We ran HSE06 on r2SCAN+rVV10 geometries on a free-standing (010) slab of monoclinic (P21/c) ZrO2 with 6 cation layers (with 1 × (3 O → 2 N) substitution on each surface per 27 Å² cell) (remark: not checked against measurements) and found that its E_surf (mean of both faces, relative to the crystal and free NH3 and H2O at 0 K) is 4.62 J m-2, its ΔE vs. bulk m-phase (P21/c) and free NH3 and H2O at 0 K is 1289.0 meV per cation, its substitution energy relative to the bare film per 3 O replaced with 2 N, with NH3 as reactant and H2O as product (negative if favourable) is 5.566 eV, its magnitude of the vacuum potential step across the slab is 0.00 eV and its ionization energy shift with respect to the bare film (referenced to the bulk band edge, average of both faces) is 0.01 eV.
We ran PBEsol ΔSCF on HSE06 geometries on an O atom (bonded to 1 H at 0.96 Å and 2 Al at 1.79 to 1.81 Å; bonded to the added H; 4.3 Å into the amorphous Al2O3 from the interface) at an O vacancy with added 2 H (charge +2; 1.4 Å into the amorphous Al2O3 from the interface) in a stack of amorphous Al2O3/amorphous InGaZn4O7 heterostructure (remark: atoms' shifts narrowly missed their lab check; one small model of the interface; includes a wider rearrangement of the stack; includes this model's interface dipole) and found that its O 1s core-electron binding energy shift (ΔCEBE), zeroed at the interior average of the amorphous InGaZn4O7 film without the defect is 2.20 eV, its oxygen 1s chemical shift excluding final-state screening, referred to the average photoemission line inside the amorphous InGaZn4O7 film without the defect is 0.27 eV and its O 1s binding energy shift arising from final-state effects, relative to the average line inside the amorphous InGaZn4O7 in the absence of the defect is 1.93 eV.
When gaseous GaHMeCl (name: chlorohydrido(methyl)gallium) is calculated with ωB97M-V without VV10//ωB97X-D3(BJ), the net dipole moment is 2.60 D.
We ran B2GP-PLYP-D3(BJ)//ωB97X-D3(BJ) on the gas-phase dissociative ionization e⁻ + ZrOCl2 → ZrCl2⁺ + O + 2 e⁻ (remark: not checked against measurements) and found that its 0 K thermochemical limit for the reaction is 14.92 eV.
We ran r2SCAN on an In atom (bonded to 5 O; 2.81 Å from the defect) at an O vacancy holding one H (charge +1; as H on metal; the missing O was bonded to 2 In and 1 Ga; nearest metals In at 2.0 Å, In at 2.1 Å, Ga at 3.0 Å, In at 3.3 Å and Zn at 3.3 Å) in amorphous indium gallium zinc oxide with an atomic ratio of In:Ga:Zn = 1:2:1 (remark: such values missed their lab check, which had only other elements; a learned potential made the glass) and found that its indium-115 quadrupolar coupling C_Q is 298 MHz and its asymmetry parameter η of the electric field gradient tensor is 0.48.
When a Cd(In) center in zinc-blende indium phosphide (F-43m) (N_defect = 1e20 cm^-3, charge state -1, free-carrier scattering omitted) is calculated with HSE06 (partly with r2SCAN force constants) + T-matrix and Boltzmann transport (remark: the same calculation in r2SCAN missed its lab check on dopants that give free carriers; the defect's scattering is probably a little low), the average defect scattering rate of 0.5 THz phonons from the force-constant difference alone is 0.0067 ns⁻¹, the average defect scattering rate of 1 THz phonons from the force-constant difference alone is 0.16 ns⁻¹, the average defect scattering rate of 1.5 THz phonons from the force-constant difference alone is 3.3 ns⁻¹, the average defect scattering rate of 2 THz phonons from the force-constant difference alone is 26 ns⁻¹ and the average defect scattering rate of 3 THz phonons from the force-constant difference alone is 25 ns⁻¹.
We ran ωB97X-D3(BJ) on gaseous SnCl3(NHtBu)⁻ (doublet, anion of: (tert-butylamido)trichlorotin) and found that its maximum Hirshfeld spin population on a single Cl atom is 0.20 and its Hirshfeld spin population on the tert-butylamido ligand is 0.05.
We ran LAK on r2SCAN geometries on an O atom (bonded to 2 In and 2 Zn; 3.93 Å from the defect) at interstitial H (charge +1; as a hydroxyl; nearest metals In at 2.5 Å, In at 2.6 Å, In at 2.9 Å, In at 3.2 Å and Zn at 3.2 Å) in In-Zn-O in the amorphous phase (In:Zn at. ratio 1:1) (remark: such values missed their lab check; a learned potential made the glass; includes a lasting rearrangement of the glass; the sign means little, as η is near 1) and found that its ¹⁷O QCC (C_Q) is -1.41 MHz.
We ran harmonic transition-state theory on optB88-vdW//rev-vdW-DF2 on the reaction Al(CH3)2ClF* → Al(CH3)ClF* + CH3* on Al-terminated Al3Ta(110) (remark: the same calculation in rev-vdW-DF2 missed its lab check on barriers) and found that its log10(k1/s⁻¹), forward step, T = 200 °C is 1.5, its log10(k1/s⁻¹), forward step, T = 300 °C is 3.2, its log10(k1/s⁻¹), forward step, T = 400 °C is 4.5 and its log10 of the backward rate constant in site⁻¹ s⁻¹ at 300 °C and unit coverages is 1.9.
We ran harmonic transition-state theory on rev-vdW-DF2 on the reaction Al(acac)(CH3)* → Al(CH3)* + acac* on Al-terminated RuAl(100) (acac: acetylacetonate) (remark: this method missed its lab check on barriers) and found that its log10(k1/s⁻¹), forward step, T = 200 °C is -7.9, its log10(k1/s⁻¹), forward step, T = 300 °C is -3.7, its log10(k1/s⁻¹), forward step, T = 400 °C is -0.8 and its log10 of the backward rate constant in site⁻¹ s⁻¹ at 300 °C and unit coverages is 12.5.
When cyclo[CH2CH2CH2CH2CH2CH2]* + * → cyclo[CH2CH2CH2CH2CH2CH]* + H* over Mo(321) is calculated with harmonic transition-state theory on RPBE//rev-vdW-DF2 (remark: the reactant is unbound in this method, so this means little), the log10(k1/s⁻¹), forward step, T = 200 °C is 6.3, the log10(k1/s⁻¹), forward step, T = 300 °C is 7.5 and the log10(k1/s⁻¹), forward step, T = 400 °C is 8.3.
We ran PBEsol (partly with r2SCAN force constants) + T-matrix and Boltzmann transport on C on B's site in BN (F-43m) (charge -1, C relaxed off the site, no free-carrier scattering, 1e20 defects/cm³) (remark: the same calculation in r2SCAN missed its lab check on dopants that give free carriers; the defect's scattering is probably a little low) and found that its LTC at 300 K with the defect modelled solely by changes in interatomic force constants is 467 W/(m K).
We ran r2SCAN+rVV10 on near-interface regular Si–O bond, a-La2O3 on a-SiO2 (2.7 Å into the amorphous SiO2 from interface 1, total charge 0, reaction: Si-O + H2 → Si-H + H-O) (remark: one path at one site in one model; may include a change elsewhere in the stack; not checked against measurements) and found that its forward activation energy is 1.88 eV, its Ea,rev is 1.75 eV and its reaction energy, ΔE is 0.13 eV.
When gaseous GeF3Br⁺ (doublet, cation of: bromotrifluorogermane) is calculated with ωB97X-D3(BJ), the zero-point energy is 0.221 eV, the lowest harmonic vibrational frequency is 77 cm^-1 and the highest harmonic frequency is 856 cm^-1.
We ran ωB97M-V//r2SCAN+rVV10 on H2 adsorbed on β-Si3N4(0001) with 6.0 OH and 6.0 NH per nm², carrying the product of Ru(dmbd)(CO)3 → Ru(dmbd)(CO)2* + CO (cell footprint 1.50 nm²) (remark: not checked against measurements; the slab has a lower form) and found that its adsorption energy of the intact molecule, negative when bound is -0.09 eV.
When a C atom (in C4F5; bonded to 2 F and 2 C) of reacted hexafluorobutadiene (split into C5H3F5 (with CH3 from the slab, with no bond to the surface) and F (on Si)) on amorphous SiO2 with a surface Si-CH3 density of 4.1 nm⁻² (0.69 nm⁻² coverage) is calculated with PBEsol ΔSCF on r2SCAN+rVV10 geometries (remark: its lab check passed, but had no case like this; one small patch, and a learned potential made the glass; other products may be lower), the C 1s core-level binding energy (CLBE, from the surface's pre-adsorption vacuum level, aligned to one measured peak) is 295.34 eV.
When a reconstruction of the F-bearing fluorinated (-111) facet of m-HfO2, with 2.3 O removed per nm² and 2 F put in place of each (simulation cell with a 1.31 nm² cross-section parallel to the surface) is calculated with r2SCAN+rVV10 (remark: a rebuilt layer, which a real surface needn't reach), the mean net atomic charge (Bader) before modification, surface Hf that gains 1 added F neighbors is 2.79 e, the mean atoms-in-molecules (AIM) Bader charge after the modification for surface Hf having 1 added F in its coordination shell is 2.83 e, the initial average length of the back bonds to fluorine and oxygen left intact by the modification, for surface hafnium that binds 1 of the introduced fluorine atoms is 2.165 Å and the average intact back-bond distance to F and O on the modified surface, for surface Hf coordinated by 1 added F is 2.190 Å.
When interstitially incorporated Ga in amorphous Si4O5N2 (averaged over the lowest-energy site in each cell) is calculated with r2SCAN (remark: not checked against measurements; a learned potential made the glass; charge or spin leaves the guest in some cells; inside a band), the (3+/2+) defect level above the top of the valence band is -0.19 eV.
When the reaction RuO4 → RuO3* + O* at a full inhibitor layer of iodoethane (bound by EtI → C2H4* + I* + ½ H2; 2.5 per nm²), less one molecule per cell, on bare Ru(0001) surface (cell footprint 1.57 nm²) is calculated with r2SCAN+rVV10, the reacting Ru-O distance at the transition state (shorter of two) is 2.05 Å and the longer reacting Ru-O distance at the transition state is 2.50 Å.
When one H2 molecule on free-standing monolayer 1H-WSe2 with one Se vacancy in the upper face is calculated with rev-vdW-DF2 on r2SCAN+rVV10 geometries (remark: r2SCAN+rVV10 missed its lab check on the few such cases measured; one such state, which may not be the lowest), the energy relative to the free gas (dissociated and chemisorbed) is -0.48 eV.
When Nb_W with adjacent adsorbed H in monolayer 2H-WS2 without substrate is calculated with rev-vdW-DF2 (remark: the same atoms are lower as another defect; not checked against measurements), the Eb (energy cost of separating the pair) for neutral defects is 1.56 eV.
We ran r2SCAN on the (10-11) surface of Al2O3 (R-3c) (corundum-type structure, 15.7 Å slab, relaxed in the 1×1 cell, cut between atomic planes 0.44 Å apart, with O outermost on both sides) (remark: may be a surface state) and found that its E_vac − E_HOMO is 7.45 eV.
We ran LAK on r2SCAN geometries on an O atom (bonded to 1 In, 2 Ga and 1 Zn; 3.05 Å from the defect) at an O vacancy holding one H (charge -1; as H on metal; the missing O was bonded to 2 In and 1 Ga; nearest metals In at 1.7 Å, In at 1.8 Å, In at 2.1 Å, In at 3.0 Å and In at 3.6 Å) in amorphous indium gallium zinc oxide with an atomic ratio of In:Ga:Zn = 4:1:1 (remark: such values missed their lab check; a learned potential made the glass; it may ionize in a larger cell; metals trap two of the electrons, and in HSE06 such forms are almost never as stable as charge +1) and found that its ¹⁷O QCC (C_Q) is 4.14 MHz.
When gaseous GeCl(NMe2)2 (name: chlorobis(dimethylamido)germanium) is calculated with ωB97M-V//ωB97X-D3(BJ) (remark: spin-contaminated), the weight of N-centered 2p orbitals in the vertical-ionization hole orbital is 48 %, the weight of Ge-centered 4p orbitals in the vertical-ionization hole orbital is 18 %, the weight of Ge-centered 4s orbitals in the vertical-ionization hole orbital is 12 %, the weight of H-centered 1s orbitals in the vertical-ionization hole orbital is 10 %, the weight of Cl-centered 3p orbitals in the vertical-ionization hole orbital is 6 % and the root-mean-square (RMS) radius of the orbital from which the electron is removed in vertical ionization is 2.0 Å.
When monoclinic HfO2, space group P21/c, doped with lead (9.38% of cation sites) and containing 4.69% compensating oxygen vacancies (0 GPa, Hf29Pb3O61 quasirandom supercell, single configuration) is calculated with r2SCAN+rVV10, the effective coordination of Pb atoms is 4.8, the mean interatomic distance from Pb to its bonded neighbors is 2.377 Å, the effective coordination of Hf atoms is 6.4, the mean interatomic distance from Hf to its bonded neighbors is 2.117 Å, the effective coordination of O atoms is 3.3 and the mean interatomic distance from O to its bonded neighbors is 2.123 Å.
When the gas-phase electron-impact dissociative ionization NbCl4(NCO) + e⁻ → Cl⁺ + NbCl3(NCO) + 2e⁻ is calculated with r2SCAN-D4//ωB97X-D3(BJ) (remark: not checked against measurements), the 0 K thermochemical limit for the reaction is 16.27 eV.
When a Cl atom (bonded to Ti; one of 4 alike) of gaseous titanium tetrachloride (TiCl4) (molecule in vacuo) is calculated with r2SCAN on r2SCAN+rVV10 geometries, the Bader atomic charge q(Cl) in the electronic ground state is -0.50 e and the atoms-in-molecules (AIM) charge on Cl with the core vacancy present and its charge counted is 0.14 e.
We ran LAK on r2SCAN geometries on an In atom (bonded to 5 O and 1 H; to 5 O without the defect; 2.14 Å from the defect) at an O vacancy holding one H (charge -1; as H on metal; the missing O was bonded to 1 In and 2 Zn; nearest metals Zn at 1.6 Å, Zn at 1.9 Å, In at 2.0 Å, Zn at 3.0 Å and Zn at 3.1 Å) in amorphous In-Ga-Zn oxide (In:Ga:Zn = 1:1:2) (remark: such values missed their lab check, which had only other elements; a learned potential made the glass; it may ionize in a larger cell; metals trap two of the electrons, and in HSE06 such forms are almost never as stable as charge +1; the sign means little, as η is near 1) and found that its indium-115 quadrupolar coupling C_Q is 250 MHz.
When the aqueous-phase deprotonation reaction [Al(C5H7O2)(H2O)4]²⁺ → [Al(C5H7O2)(OH)(H2O)3]⁺ + H⁺ (ligand, in any protonation state: acetylacetonate) is calculated with ωB97M-V/C-PCM//B3LYP-D4 with no outer waters and a literature proton hydration energy (remark: the same calculation in ωB97M-V/SMD missed its lab check), the −log Ka at 25 °C is -3.9.
When the reaction Si3H8* → SiH3SiH2SiH2* + H* on Si-terminated MnP-type RhSi(011) (axes b < a < c) is calculated with r2SCAN+rVV10//rev-vdW-DF2 (remark: not checked against measurements), the reaction energy with each species adsorbed separately is -1.24 eV.
We ran PBEsol on a C(i) center in c-boron arsenide (+1 charge state with 1 unpaired e⁻) (remark: from a small supercell, whose images affect the defect strongly) and found that its minimum carbon–boron separation r_min is 1.43 Å, its k_stretch(C–B) for the nearest B is 33.2 eV/Å², its d_C–As (2 nearest As) is 1.89 Å and its longitudinal force constant ΦL(C–As) for the 2 As atoms nearest to C is 13.8 eV/Å².
When a pseudomorphic Os film on the bare cubic TaN(100) surface is calculated with PBEsol (remark: the same calculation in r2SCAN+rVV10 missed its lab check on wetting; depends on the slab's thickness, as the crystal is unstable; a layer relaxed to another structure in this method; includes a change of the substrate itself; a form with a torn or sheared substrate is lower; a soft, vacancy-free slab, unlike the real crystal; the slab's layers can slide, which moves energies by 0.2 eV), the layer 2 addition energy per atom, relative to the equilibrium bulk metal is 0.74 eV.